Calculated properties

compound; space group; case; theory; remark; result
sinoite (disilicon dinitride oxide); -; silicon vacancy defect, charge -1, spin 1/2, about C1 symmetry, nucleus: O with 2 Si at 1.63 Å, 2.59 Å from the atom with the most spin; DFT-HSE06; this charge is never the stable one; "isotropic ¹⁷O hyperfine constant A_iso -9.66 MHz; ¹⁷O anisotropic hfi parameter (A∥ − a)/2 -8.24 MHz; ¹⁷O CQ -5.27 MHz; EFG asymmetry parameter η 0.18; ∫(ρ↑ − ρ↓) dV over the atom's Voronoi cell 0.044 electrons; PAW-sphere s spin population of the atom 0.001 electrons"
β-gallia; C2/m; gallium-site copper, charge +1, spin 3/2, on the Ga site with 6 O at a mean 2.00 Å, about Cs symmetry, nucleus: O with 2 Ga at 1.84 to 1.94 Å and 1 Cu at 1.95 Å, 1.95 Å from the atom with the most spin, mean of 2 alike; DD-PBE0 on HSE06 geometries; -; "isotropic ¹⁷O hyperfine constant A_iso -21.5 MHz; ¹⁷O anisotropic hfi parameter (A∥ − a)/2 -9.70 MHz; ¹⁷O CQ 6.29 MHz; ∫(ρ↑ − ρ↓) dV over the atom's Voronoi cell 0.173 electrons"
zincite (zinc(II) oxide); -; zinc vacancy defect, charge 0, spin 1, about Cs symmetry, nucleus: O with 3 Zn at 1.89 to 1.90 Å, 3.51 Å from the atom with the most spin; DFT-HSE06; -; "isotropic ¹⁷O hyperfine constant A_iso -3.59 MHz; ¹⁷O anisotropic hfi parameter (A∥ − a)/2 -3.41 MHz; ¹⁷O CQ 2.99 MHz; EFG asymmetry parameter η 0.04; ∫(ρ↑ − ρ↓) dV over the atom's Voronoi cell 0.043 electrons; PAW-sphere s spin population of the atom 0.001 electrons"
monoclinic zirconium oxide; -; zirconium vacancy defect, charge -3, spin 1/2, about C1 symmetry, nucleus: O with 4 Zr at 2.18 to 2.30 Å and 1 O at 2.20 Å, 2.2 Å from the atom with the most spin; r2SCAN on HSE06 geometries; "this charge is never the stable one; in a test radical the isotropic part was over 25% off the all-electron value"; "isotropic ¹⁷O hyperfine constant A_iso -65.3 MHz; ¹⁷O anisotropic hfi parameter (A∥ − a)/2 -35.6 MHz"
quartz (silicon dioxide); P3221; oxygen-site carbon neighboring silicon-site tin, charge +1, spin 1/2, about C1 symmetry, nucleus: O with 2 Si at 1.62 Å, 3.04 Å from the atom with the most spin; PBEsol on HSE06 geometries; this charge is never the stable one; "isotropic ¹⁷O hyperfine constant A_iso -11.3 MHz; ¹⁷O anisotropic hfi parameter (A∥ − a)/2 -1.18 MHz; ¹⁷O CQ -5.83 MHz; ∫(ρ↑ − ρ↓) dV over the atom's Voronoi cell 0.008 electrons"
ferroelectric orthorhombic hafnium dioxide; -; hafnium–oxygen divacancy, charge -3, spin 1/2, on the O site with 3 Hf at a mean 2.10 Å, about C1 symmetry, nucleus: O with 4 Hf at 2.07 to 2.25 Å, 5.41 Å from the atom with the most spin; r2SCAN on HSE06 geometries; "the electron may be partly the host's own; in a test radical the isotropic part was over 25% off the all-electron value"; "isotropic ¹⁷O hyperfine constant A_iso -16.6 MHz; ¹⁷O anisotropic hfi parameter (A∥ − a)/2 -2.07 MHz"
zircon (ZrSiO4); -; oxygen-site nitrogen, charge 0, spin 1/2, about Cs symmetry, nucleus: O with 1 Si at 1.63 Å and 2 Zr at 2.13 to 2.29 Å, 2.83 Å from the atom with the most spin, mean of 2 alike; r2SCAN on HSE06 geometries; in a test radical the isotropic part was over 25% off the all-electron value; "isotropic ¹⁷O hyperfine constant A_iso -8.98 MHz; ¹⁷O anisotropic hfi parameter (A∥ − a)/2 -4.33 MHz"
InGaZnO4; P2/m; vacancy of Zn, Ga and Zn ordered in rows, charge -1, spin 1/2, about Cs symmetry, nucleus: O with 1 Zn at 2.02 Å and 3 In at 2.15 to 2.19 Å, 2.71 Å from the atom with the most spin; DD-PBE0 on HSE06 geometries; this charge is never the stable one; "isotropic ¹⁷O hyperfine constant A_iso -3.87 MHz; ¹⁷O anisotropic hfi parameter (A∥ − a)/2 -10.8 MHz; ∫(ρ↑ − ρ↓) dV over the atom's Voronoi cell 0.058 electrons"